Calculated properties

formula, space group, functional, ε2^inter(3 eV), ε2^inter(5 eV)
Y₆SbAs₂P₃, C2/m, r2SCAN, 8.6, 8.8